Simulation summary

Q: What does HSE06 on r2SCAN geometries give for an O atom (bonded to 1 In and 2 Ga; 2.46 Å from the defect) at an O vacancy holding one H (charge -1; as H on metal; the missing O was bonded to 2 In and 1 Ga; nearest metals Zn at 1.5 Å, In at 1.9 Å, Zn at 2.1 Å, Zn at 2.6 Å and Ga at 3.0 Å) in non-crystalline InGaZnO₄ formed by cooling at 270 kelvin per picosecond (remark: such values missed their lab check; a learned potential made the glass; metals trap two of the electrons, and in HSE06 such forms are almost never as stable as charge +1; includes a lasting rearrangement of the glass)?
A: The ¹⁷O QCC (C_Q) is 4.83 MHz.

Q: What does HSE06 on r2SCAN geometries give for an O atom (bonded to 2 In and 1 Ga; 3.32 Å from the defect) at interstitial H (charge +1; as a hydroxyl; nearest metals Zn at 2.4 Å, In at 2.5 Å, Ga at 2.6 Å, Ga at 2.9 Å and In at 2.9 Å) in In-Ga-Zn oxide (amorphous, 3:1:2 metal atomic ratio) (remark: such values missed their lab check; a learned potential made the glass; includes a lasting rearrangement of the glass)?
A: The ¹⁷O QCC (C_Q) is 5.06 MHz.

Task: estimate the LAK on r2SCAN geometries result for an O atom (of a hydroxyl; neighbours Zn at 2.16 Å (which has 5 O), In at 2.20 Å (6 O), In at 2.26 Å (6 O); H at 0.977 Å; 0.98 Å from the defect) at interstitial H (charge +1; as a hydroxyl; nearest metals Zn at 2.5 Å, Zn at 2.5 Å, In at 2.6 Å, Zn at 2.7 Å and In at 2.7 Å) in In-Ga-Zn oxide (amorphous, 1:1:4 metal atomic ratio) (remark: such values missed their lab check; a learned potential made the glass; includes a lasting rearrangement of the glass).
Answer: ¹⁷O QCC (C_Q) -5.98 MHz and electric-field-gradient (EFG) asymmetry η 0.48